DFT results

1. H at the asymmetric 61.9° grain boundary (1 -5 5)/(-7 -1 1) (Σ17) in fluorite CoSi2, lowest arrangement found, 3.96 solute atoms per nm²: r²SCAN (remark: may depend on the cell's size) min. H-Co interatomic distance, d_min 1.58 Å, average Voronoi volume of the H solute atoms 10.2 Å3